{"formula": "ZB indium phosphide", "case": "pair made of a Se-for-P substitution and an In vacancy, charge -1, spin 1/2, about Cs symmetry, nucleus: P with 3 In at 2.55 Å, with the most spin", "xc": "r2SCAN on HSE06 geometries", "remark": "the isotropic part lacks core polarization", "isotropic hfcc a(³¹P) [MHz]": 373, "³¹P dipolar HFC A_dip (A∥ = A_iso + 2A_dip) [MHz]": 223}